Simulation summary

Compound & Space group & System & Method & Remark & Result \\
\hline
padmaite (PdBiSe) & - & - & DFT-r2SCAN & - & density of states within about 0.4 eV of the Fermi level 0.395 states/eV per atom \\
Rb2NaNbOF5 & I4mm, tetragonal & - & HSEsol & doubtful: the average over energy may be far from the value at the Fermi level itself, and can even change the other way & density of states within about 0.4 eV of the Fermi level 0.277 states/eV per atom \\
Hf3Zr2S8Te2 & P-3m1 & - & DFT-r2SCAN & - & density of states within about 0.4 eV of the Fermi level 0.224 states/eV per atom \\
NbFeIrNi & Pmmm, orthorhombic & lithium substituting for nickel (Li_{Ni}), 1 out of 8 & DFT-r2SCAN & - & density of states within about 0.4 eV of the Fermi level 0.486 states/eV per atom; spin polarisation near the Fermi level -37.37 %; net spin moment of the cell 13.82 μB; largest spin moment on one atom 2.472 μB \\
WMo2VS8 & P-6m2, hexagonal & neutral interstitial oxygen (O_{i}), cell size N_atoms = 36 & r2SCAN+D3(BJ) & - & density of states within about 0.4 eV of the Fermi level 0.109 states/eV per atom; spin polarisation near the Fermi level -45.57 %; net spin moment of the cell 2.888 μB; largest spin moment on one atom 0.945 μB \\
TiV5Sn2 & P-4m2, tetragonal & neutral titanium vacancy (Vac_{Ti}), cell size N_atoms = 32 & DFT-r2SCAN & - & density of states within about 0.4 eV of the Fermi level 1.213 states/eV per atom \\
AuIn2 & I4/mcm, tetragonal & - & DFT-r2SCAN & - & density of states within about 0.4 eV of the Fermi level 0.342 states/eV per atom \\
Co3Si2 & P-3m1 & Al substituting for Si, 1 in 12 & r2SCAN+SOC & - & density of states within about 0.4 eV of the Fermi level 0.480 states/eV per atom \\
Ba2Mg4In3Ga & P-4m2, tetragonal & - & mBEEF & - & density of states within about 0.4 eV of the Fermi level 0.602 states/eV per atom \\
Nb3Ag & Fm-3m, cubic & - & DFT-r2SCAN & - & density of states within about 0.4 eV of the Fermi level 0.943 states/eV per atom; shear modulus (Hill average) 34.25 GPa; Young's modulus (Hill average) 96.29 GPa; energy of mixing from Nb and Ag in the Im-3m structure 290.6 meV/atom; Poisson's ratio (Hill average) 0.406; longitudinal speed of sound in a polycrystal 4.895 km/s \\
Cu3AsS4 & P-43m, cubic & gallium substituting for copper (Ga_{Cu}), 1 out of 12 & v2-sregTM & - & density of states within about 0.4 eV of the Fermi level 0.365 states/eV per atom \\
YRh6Si4 & P-6m2 & Pt substituting for Rh (4-fold site), 1 in 18 & HISS & - & density of states within about 0.4 eV of the Fermi level 0.242 states/eV per atom \\